Calculated properties

crystal	method	remark	log10 of the binding constant at 25 °C
substitution of H2O in [TiCl2(H2O)4]²⁺ by Cl⁻ to give [TiCl3(H2O)3]⁺ in water	r2SCAN-D4/SMD//B3LYP-D4 with 12 explicit outer waters	the same calculation in ωB97M-V/SMD missed its lab check; the method's mean absolute error on like measurements is 1.9 log units	1.1